RuCoNi2Si8 (P2/m), -2% biaxial strain in the (001) plane by r2SCAN -> volume 13.0 Å³/atom
ordered MgS₀.₂₅Se₀.₂₅Te₀.₅ (Pm) by LDA -> volume 28.2 Å³/atom